BaSb2O6 in P4/mmm, +2% biaxial strain in the (001) plane
functional: PET-OMAD-S (machine-learned potential)
lowest optical phonon at the zone centre (negative if imaginary): 73.12 cm⁻¹

Hf3VC2Si2 in P3m1
functional: PBEsol+SOC
net magnetic moment: 0.05 μB per atom

S1 Te1 Zn2 in No. 156, +3% uniaxial strain along [11-20]
functional: PBE0-1/3
computed band gap: 2.41 eV
expt.: unstrained ZnS0.5Te0.5 (alloy): band gap 2.36 eV

Nb1 Pt1 in No. 123
functional: PBEsol
resistivity at 300 K: 9.4 μΩ cm

Co1 Ni3 in No. 12
functional: OFR2
density of states within about 0.4 eV of the Fermi level: 1.195 states/eV per atom
spin polarisation near the Fermi level: -68.01 %
largest spin moment on one atom: 1.719 μB
expt.: Co1 Ni3 (Fm-3m): ordered moment 1.9 μB (for Co, neutron diffraction)

Ga1 In2 P1 Sb2 in No. 115, on the lattice of In2GaAsSb2
functional: r2SCAN
computed band gap: 0.00 eV

Ag2 B1 Se4 Tl1 in No. 82
functional: MACE-MPA-0 (machine-learned potential)
remark: without LO-TO splitting
highest zone-center phonon frequency: 481 cm⁻¹

Y2AlInO6 in Cm, -3% biaxial strain in the (100) plane
functional: N12-SX
computed smallest direct gap: 4.892 eV